DFT results

Crystal  Symmetry  Theory  Absorption cross section per unit volume of a small sphere in water from 400 to 700 nm [μm²/μm³]  Absorption cross section per unit volume of a small sphere in water from 700 to 1350 nm [μm²/μm³]
Ga3Rh2Sr  P6/mmm  r2SCAN  20  9.1